Calculated properties

Within GGA-PBEsol, KLi5Bi2 (space group P3m1) is found to have an elastic stiffness coefficient c44 of 6.95 GPa, a ν (Hill average) of 0.217, an isotropic aggregate V_P of 2.944 km/s, a transverse elastic wave velocity in the polycrystal of 1.769 km/s and a Debye temperature from elastic wave velocities of 197.9 K.

MgZrCd (space group P4/nmm) was studied in PET-OMat-S (machine-learned potential), where its elastic stiffness coefficient c44 equals 49.11 GPa, its ν (Hill average) equals 0.304, its isotropic aggregate V_P equals 4.033 km/s, its transverse elastic wave velocity in the polycrystal equals 2.140 km/s and its Debye temperature from elastic wave velocities equals 253.9 K.

Ti2IrSi2 (space group P4/mbm) was studied in PET-OMat-S (machine-learned potential), where its elastic stiffness coefficient c44 equals 110.2 GPa, its ν (Hill average) equals 0.250, its isotropic aggregate V_P equals 6.419 km/s, its transverse elastic wave velocity in the polycrystal equals 3.707 km/s and its Debye temperature from elastic wave velocities equals 499.4 K.

Within MACE-MPA-0 (machine-learned potential), Ba3Ga3Ge2SbO14 (space group P321) is found to have an elastic stiffness coefficient c44 of 48.92 GPa, a ν (Hill average) of 0.299, an isotropic aggregate V_P of 5.192 km/s, a transverse elastic wave velocity in the polycrystal of 2.780 km/s and a Debye temperature from elastic wave velocities of 372.8 K.

Within GGA-PBEsol, ReAlSn (space group P4/nmm) is found to have an elastic stiffness coefficient c44 of 138.7 GPa, a ν (Hill average) of 0.227, an isotropic aggregate V_P of 5.302 km/s, a transverse elastic wave velocity in the polycrystal of 3.150 km/s and a Debye temperature from elastic wave velocities of 408.1 K.

Na3LuO3 (space group Pm-3m) was studied in GGA-PBEsol, where its elastic stiffness coefficient c44 equals 52.40 GPa, its ν (Hill average) equals 0.226, its isotropic aggregate V_P equals 5.911 km/s, its transverse elastic wave velocity in the polycrystal equals 3.518 km/s and its Debye temperature from elastic wave velocities equals 484.1 K.

Within GGA-PBEsol, Fr2NbSeICl4 (space group I4mm) is found to have an elastic stiffness coefficient c44 of 5.38 GPa, a max. Γ phonon freq. (computed cell) of 341.0 cm⁻¹, a ΔH_mix relative to Fr2NbSeCl5 (I4mm) and Fr2NbSeI5 (I4mm) of 0.501 meV per atom, a ν (Hill average) of 0.276, an isotropic aggregate V_P of 1.864 km/s and a transverse elastic wave velocity in the polycrystal of 1.037 km/s.

Within LDA, In2GaAsSb2 (space group I-4m2) is found to have an elastic stiffness coefficient c44 of 35.40 GPa, a ν (Hill average) of 0.281, a H_V (empirical estimate) of 4.124 GPa, an isotropic aggregate V_P of 3.942 km/s, a transverse elastic wave velocity in the polycrystal of 2.177 km/s and a Debye temperature from elastic wave velocities of 233.3 K.